CoGaGe in Pnma, -0.75% biaxial strain in the (001) plane by DFT-PBEsol → atomic volume 14.3 Å^3/atom